Compound, Symmetry, Method, Calculated electronic band gap [eV]
magnesium rhodium boride (MgRh3B), "Pm-3m, cubic", LDA, 0.00